Computed values

At the DFT (PBEsol) level, Sr2BiTaO6 (Fm-3m) shows a hole effective mass (harmonic mean over directions) of 0.345 m₀.
According to DFT (PBEsol), monoclinic SrBaGe2Se4 (P2/m) (with the lattice vectors of BaSrSn2Se4) (remark: doubtful) has a hole effective mass (harmonic mean over directions) of 0.645 m₀.
At the rMGGAC level, trigonal AlAsSiS (P3m1) ((0001) in-plane biaxial strain of +1%, no out-of-plane cell relaxation) shows a hole effective mass (harmonic mean over directions) of 0.642 m₀ and a median photon energy of the optical transitions of 5.663 eV.
At the r2SCAN meta-GGA level, 4H-zinc(II) sulfide (P63mc) shows a hole effective mass (harmonic mean over directions) of 0.441 m₀. Measurements on ZnS (phase not stated) find a hole mass of 0.59 m_e.
At the DFT (PBEsol) level, monoclinic HgCs2Se2 (C2/m) (+2.4% (001) biaxial strain) (remark: doubtful) shows a hole effective mass (harmonic mean over directions) of 1.010 m₀.
At the DFT (PBEsol) level, cubic AuPF6 (Fm-3m) (remark: doubtful) shows a hole effective mass (harmonic mean over directions) of 3.961 m₀.
According to DFT-LDA, cubic SrTiF6 (strontium fluorotitanate) (Fm-3m) (remark: doubtful) has a hole effective mass (harmonic mean over directions) of 6.189 m₀.
According to DFT (PBEsol), monoclinic V2HgZnO7 (C2) (C2 chemical order, 33% hetero-pairs) has a hole effective mass (harmonic mean over directions) of 2.195 m₀, a median photon energy of the optical transitions of 5.233 eV and a relative energy taking the C2 atomic ordering with 100% unlike-species pairs as zero of 25.45 meV atom⁻¹.
At the r2SCAN+D3(BJ)-ATM level, monoclinic C2H8NO2P (P21/c) shows a hole effective mass (harmonic mean over directions) of 2.017 m₀.
According to GAM, monoclinic GeClBr (C2/m) (remark: doubtful) has a hole effective mass (harmonic mean over directions) of 2.050 m₀.
According to r2SCAN meta-GGA, tetragonal HfBaSe3 (I4/mcm) (remark: doubtful) has a hole effective mass (harmonic mean over directions) of 0.298 m₀.
According to r2SCAN meta-GGA, monoclinic Zn2Cd3STe4 (Cm) has a hole effective mass (harmonic mean over directions) of 0.244 m₀.